Computed values

splitting of HCOOH* into HCO* and OH* on the (0001) face of ruthenium with preadsorbed oxygen at 9.8 × 10¹⁴ cm⁻², 1.02 nm² cell | rev-vdW-DF2 (remark: not checked against measurements) | reaction energy for separately adsorbed reactants and products 0.52 eV
SiO2(0001) (α-quartz, 9.7 geminal SiOH/nm²), etch step (*O)SiF3 + F2(g) → *OF + SiF4(g) (F2 breaking the last Si-O back bond; once the site has reacted with 1 HF), 1.44 nm² cell | rev-vdW-DF2//r2SCAN+rVV10 (remark: not checked against measurements) | ΔE (separated reactants → separated products) -0.98 eV
hydroxylated rutile SnO2(110), with 4.7 terminal OH and 4.7 bridging OH per nm², reaction OH* + NH3 → NH2* + H2O (surface group's replacement), 1.29 nm² cell | RPBE//r2SCAN+rVV10 (remark: not checked against measurements; other bonds change too; sensitive to the slab's thickness) | ΔE_rxn from the separated reactants to the separated products -0.04 eV | energy required to desorb the gaseous product -0.29 eV
CC(O)CHC(CF)O* dissociating to CC(O)CHC(C)O* + F* on Al/Cu-terminated η2-CuAl(001) (b < c < a) | optB88-vdW//rev-vdW-DF2 (remark: not checked against measurements; the surface itself rearranges) | reaction energy for separately adsorbed reactants and products -2.17 eV
Al(N(CH3)2)2* → Al(N(CH3)2)* + N(CH3)2* at the Al-terminated NiAl (100) surface | RPBE//rev-vdW-DF2 (remark: this method puts whole depositions too far uphill) | reaction energy for separately adsorbed reactants and products -0.14 eV
SiBrCl* → SiCl* + Br* on the Mo/Si-terminated (110) surface of tetragonal MoSi2 | r2SCAN+rVV10//rev-vdW-DF2 (remark: not checked against measurements) | reaction energy for separately adsorbed reactants and products -0.30 eV
the reaction cyclo[C(CHCHO)CHCHCHCH]* + O* → cyclo[C(CHCO)CHCHCHCH]* + OH* on Rh(100) | optB88-vdW//rev-vdW-DF2 (remark: not checked against measurements) | reaction energy for separately adsorbed reactants and products -0.02 eV
reaction TaHCp2(NH)* → TaHCp2* + NH* on N-terminated ε-TaN(10-11) | optB88-vdW//rev-vdW-DF2 (remark: this method puts whole depositions too far uphill; an adsorbate's ring lies on the surface, and has nearly left its metal) | reaction energy for separately adsorbed reactants and products -0.43 eV
splitting of Mo(PF3)6* into Mo(PF3)5* and PF3* on the (110) face of molybdenum with preadsorbed iodine at 3.4 × 10¹⁴ cm⁻², 1.75 nm² cell | RPBE//rev-vdW-DF2 (remark: this method puts whole depositions too far uphill; a ligand is bound by another atom than usual; an adsorbed state may be short-lived) | reaction energy for separately adsorbed reactants and products 0.71 eV
reaction acac* → CH3C(CH)O* + CH3CO* on Ir(100), acac: acetylacetonate | rev-vdW-DF2 (remark: not checked against measurements) | reaction energy for separately adsorbed reactants and products -0.74 eV
AlCl3F* dissociation to AlCl2F* + Cl* on the RuAl(110) surface exposing both Al and Ru | rev-vdW-DF2 (remark: this method puts whole depositions too far uphill) | reaction energy for separately adsorbed reactants and products -0.42 eV
Ge(001)-(2×1) with no spectator adsorbates around the reaction site, reaction Cl* + H* → HCl(g) (recombinative desorption) at facing atoms of two dimer rows (Ge-Cl and Sn-H), 2.56 nm² cell | r2SCAN+rVV10 (remark: not checked against measurements) | energy change of reaction, final state = separated products 1.25 eV | surface reaction energy excluding product desorption 0.91 eV | energy required to desorb the gaseous product 0.35 eV
(110)-oriented MgF2 surface, ligand transfer F* + BCl3 → Cl* + BFCl2, which hands Cl to a top Mg atom (originally bonded to 5 F; already with 1 Cl in place of as many F), 1.58 nm² cell | r2SCAN+rVV10 (remark: not checked against measurements; a state may be metastable) | reaction energy with the surface in its lowest-energy configuration found, separated reactants to separated products -0.34 eV
amorphous InGaZnO4, reaction In-O + H2 → In-H + H-O of one molecule with one In-O bond, lowest found in a search over such bonds | rev-vdW-DF2 on r2SCAN+rVV10 geometries (remark: the same calculation in r2SCAN+rVV10 missed its lab check on reaction energies; a learned potential made the glass; the search is unsure in glasses with a metal; reducing the cations instead may be far more favourable; may be too high, as the bonds picked for it gave no value; includes a lasting rearrangement of the glass) | reaction energy ΔE referenced to the isolated molecule and the bare glass, negative if favorable 0.00 eV
breakdown of Hf(NH2)I already adsorbed on Hf/N-terminated HfN(100) into HfI* and NH2* | optB88-vdW//rev-vdW-DF2 (remark: this method puts whole depositions too far uphill) | reaction energy for separately adsorbed reactants and products 1.36 eV
SiI3N(CH3)2* dissociation to SiI2N(CH3)2* + I* on the Ti5Si3(0001) surface exposing both Si and Ti | rev-vdW-DF2 (remark: not checked against measurements; the program warned about an electronic state) | reaction energy for separately adsorbed reactants and products -3.91 eV